Simulation summary

Crystal	Symmetry	Functional	Static dielectric constant
monoclinic CuCo2F9	C2, monoclinic	r2SCAN+U and HSE06	8
monoclinic C14H10O6U	C2/m, monoclinic	r2SCAN and r2SCAN+rVV10	4